DFT results

Task: estimate the r2SCAN meta-GGA result for RuSi (Pm-3m) (under a constant hydrostatic tension of 2 GPa, in tension along [111], other stresses relaxed, stress and strain counted from the hydrostatic state) (remark: past the first instability in r2SCAN).
Answer: d(Ru–Si) of the most stretched bond at tensile strain ε = 22.5% 3.098 Å, d(Ru–Si) of the most stretched bond at tensile strain ε = 25% 3.161 Å, d(Ru–Si) of the most stretched bond at tensile strain ε = 27.5% 3.225 Å, d(Ru–Si) of the most stretched bond at tensile strain ε = 30% 3.288 Å and d(Ru–Si) of the most stretched bond at tensile strain ε = 32.5% 3.351 Å